At the r2SCAN level, NaTa3O8 (C2/c, no. 15) shows an electronic dielectric permittivity ε_el (r2SCAN meta-GGA) of 4.56. According to r2SCAN, Ag2In2GeS6 (Cc, no. 9) has an electronic dielectric permittivity ε_el (r2SCAN meta-GGA) of 6.21. According to r2SCAN, Ra3Lu4O9 (R-3) has an electronic dielectric permittivity ε_el (r2SCAN meta-GGA) of 4.13. According to r2SCAN, GeSe15O32 (Cm, no. 8) has an electronic dielectric permittivity ε_el (r2SCAN meta-GGA) of 3.87. According to r2SCAN, LaAuO (P4/nmm, no. 129) has an electronic dielectric permittivity ε_el (r2SCAN meta-GGA) of 12.58. At the r2SCAN level, BaYAgSe3 (Cmcm, no. 63) shows an electronic dielectric permittivity ε_el (r2SCAN meta-GGA) of 6.57. At the r2SCAN level, MgZn2S3 (Cmc21) shows an electronic dielectric permittivity ε_el (r2SCAN meta-GGA) of 4.77. According to r2SCAN, MgAl2GeN4 (I-42m, no. 121) has an electronic dielectric permittivity ε_el (r2SCAN meta-GGA) of 4.48. According to r2SCAN, CdZnTe2 (I-42d, no. 122) has an electronic dielectric permittivity ε_el (r2SCAN meta-GGA) of 7.71. According to r2SCAN, RbSb2Se4 (P-1, no. 2) has an electronic dielectric permittivity ε_el (r2SCAN meta-GGA) of 9.31. At the r2SCAN level, NaCuS2 (P21/c, no. 14) shows an electronic dielectric permittivity ε_el (r2SCAN meta-GGA) of 5.70. According to r2SCAN, LaGeBO5 (P31) has an electronic dielectric permittivity ε_el (r2SCAN meta-GGA) of 3.45. According to r2SCAN, Rb3Ca2F7 (I4/mmm, no. 139) has an electronic dielectric permittivity ε_el (r2SCAN meta-GGA) of 2.05. At the r2SCAN level, magnesium zirconium trioxide (MgZrO3) (R-3, no. 148) shows an electronic dielectric permittivity ε_el (r2SCAN meta-GGA) of 3.87. According to r2SCAN, LiCuGa2Te4 (I-4, no. 82) has an electronic dielectric permittivity ε_el (r2SCAN meta-GGA) of 8.92. According to r2SCAN, HgZn3O4 (Pmn21, no. 31) has an electronic dielectric permittivity ε_el (r2SCAN meta-GGA) of 9.01. According to r2SCAN, RbK3Li12Si4O16 (I4/m, no. 87) has an electronic dielectric permittivity ε_el (r2SCAN meta-GGA) of 2.60. At the r2SCAN level, LuBi2O4Cl (P4/mmm) shows an electronic dielectric permittivity ε_el (r2SCAN meta-GGA) of 5.10. At the r2SCAN level, spinel CdSc2S4 shows an electronic dielectric permittivity ε_el (r2SCAN meta-GGA) of 6.47. At the r2SCAN level, BaGa(BO3)F2 (P63/m) shows an electronic dielectric permittivity ε_el (r2SCAN meta-GGA) of 2.83. At the r2SCAN level, As4Se3S3 (Pmc21) shows an electronic dielectric permittivity ε_el (r2SCAN meta-GGA) of 13.35. According to r2SCAN, Ag4TeS5 (P-1) has an electronic dielectric permittivity ε_el (r2SCAN meta-GGA) of 10.55. According to r2SCAN, CsTaWO6 (Ima2, no. 46) has an electronic dielectric permittivity ε_el (r2SCAN meta-GGA) of 4.55. At the r2SCAN level, TlCu2TaS4 (Ama2) shows an electronic dielectric permittivity ε_el (r2SCAN meta-GGA) of 6.01.